{"formula": "SiO2 in a low-density amorphous state", "case": "one CH4 molecule, site of lowest insertion energy in one supercell, nearest atom of the unperturbed glass 3.25 Å from its center, tightest contact H–O 2.67 Å, thermal motion neglected", "xc": "r2SCAN+rVV10", "remark": "the glass is a bond-switching model", "7th highest guest harmonic frequency in the frozen-host approximation [1/cm]": 1320, "8th highest guest harmonic frequency in the frozen-host approximation [1/cm]": 1320, "9th highest guest harmonic frequency in the frozen-host approximation [1/cm]": 1310, "10th highest guest harmonic frequency in the frozen-host approximation [1/cm]": 190, "11th highest guest harmonic frequency in the frozen-host approximation [1/cm]": 130, "12th highest guest harmonic frequency in the frozen-host approximation [1/cm]": 100}
{"formula": "fluorinated silica glass (SiOF) at 7 at.% F (simulated as Si36F8O68)", "case": "one Cl2 molecule, transition-state structure in the ring of 8 Si and 8 O forming one cell's limiting constriction, whose centre lies 2.44 Å from the nearest atom of the undistorted network, shortest contact 2.84 Å from guest Cl to host O", "xc": "r2SCAN+rVV10", "remark": "the glass is a bond-switching model", "harmonic wavenumber ν̃ of the highest-frequency guest mode in a rigid glass matrix [1/cm]": 560, "2nd highest harmonic eigenfrequency of the guest with the glass immobilised [1/cm]": 210, "3rd highest harmonic vibrational wavenumber of the guest in the rigid glass [1/cm]": 200, "4th highest guest harmonic frequency in the frozen-host approximation [1/cm]": 150, "5th highest guest harmonic frequency in the frozen-host approximation [1/cm]": 80}
{"formula": "amorphous organosilicate dielectric (SiCOH) averaging 0.67 methyl groups per silicon atom (simulated as Si27C18O45H54)", "case": "one H2O molecule, at the transition state in the bottleneck of one cell, centered 2.37 Å from the nearest atom of the unperturbed glass, shortest contact H···H 2.08 Å", "xc": "r2SCAN+rVV10", "remark": "the glass is a bond-switching model; a lower path may be missing", "7th highest guest harmonic frequency in the frozen-host approximation [1/cm]": 90}
{"formula": "a-SiO2 with OH:Si = 1:6 (Si36O75H6 cell)", "case": "one H2O molecule, site of lowest insertion energy in one supercell, nearest atom of the unperturbed glass 2.56 Å from its center, tightest contact O–H 1.72 Å, thermal motion neglected", "xc": "r2SCAN+rVV10", "remark": "the glass is a bond-switching model", "harmonic wavenumber ν̃ of the highest-frequency guest mode in a rigid glass matrix [1/cm]": 3710, "2nd highest harmonic eigenfrequency of the guest with the glass immobilised [1/cm]": 3640, "3rd highest harmonic vibrational wavenumber of the guest in the rigid glass [1/cm]": 1620, "4th highest guest harmonic frequency in the frozen-host approximation [1/cm]": 620, "5th highest guest harmonic frequency in the frozen-host approximation [1/cm]": 580, "6th highest guest harmonic frequency in the frozen-host approximation [1/cm]": 380}